crystal  case  theory  remark  CBM depth below vacuum [eV]
lead sulfide PbS  ultrathin sheet  DFT-LDA  -  3.07
BiSb5Te9  ultrathin sheet, -1% uniaxial strain in its plane, at right angles to a shortest lattice vector  DFT (PBE)  -  4.35
MnBi2Te4  sheet, +3% biaxial strain in its plane  DFT (PBE)  -  4.47
SnSiSSe3  sheet, on the lattice of SnGeSSe3  PW91  doubtful  5.85
Bi3SbTe6  sheet, -1.2% uniaxial strain along a shortest lattice vector  HSE06@PBE  -  4.21
GeO  ultrathin sheet  HSE06 hybrid DFT  -  2.22
ScSbTe3  ultrathin sheet  r2SCAN meta-GGA  doubtful  3.54
Sb2SSeTe  ultrathin sheet, +4.5% biaxial strain in its plane  r2SCAN+D3(BJ)  doubtful  4.66
GeSe  ultrathin sheet  HSE06 hybrid DFT  -  3.17
SnSb2Te4  ultrathin sheet, -1.2% biaxial strain in its plane  r2SCAN meta-GGA  -  4.04
WSSe  sheet, -1% biaxial strain in its plane  HSE06 hybrid DFT  doubtful  3.81
GeTaVS6  ultrathin sheet, +1.5% uniaxial strain in its plane, at right angles to a shortest lattice vector  DFT (PBE)  -  5.49